Computed values

- zinc-blende AlP (F-43m), In on Al's site: r²SCAN Bader charge of the In atom (defect charge 0) 0.96 e
- normal spinel magnesium aluminium oxide, In_Al: r²SCAN Bader charge of the In atom (defect charge 0) 1.94 e, Bader charge of the In atom (defect charge -2) 0.73 e
- alpha-germanium(II) selenide (Pnma), In_Ge: r²SCAN+rVV10 Bader charge of the In atom (defect charge 0) 0.86 e, Bader charge of the In atom (defect charge -1) 0.67 e
- monoclinic ScAl7N8 (Cm), In_Sc, an ordered alloy: r²SCAN Bader charge of the In atom (defect charge 0) 1.55 e